DFT results

Task: estimate the r2SCAN result for a Ga atom (with a share of the trapped electrons; neighbours O at 1.85, 1.88 and 1.90 Å; nearest metal In at 2.62 Å; 1.63 Å from the defect) at an O vacancy (charge 0; the missing O was bonded to 1 In, 1 Ga and 1 Zn; nearest metals In at 1.6 Å, Ga at 1.6 Å, Zn at 2.7 Å, Zn at 3.1 Å and Ga at 3.4 Å) in amorphous InGaZnO4 (remark: not checked against measurements; a learned potential made the glass; with the core hole its sign may differ).
Answer: initial-state contribution to the Ga 1s binding energy shift from the average over Ga atoms in the defect-free film -0.27 eV and initial-state ΔBE(Ga 1s) vs. the same atom without the defect -0.06 eV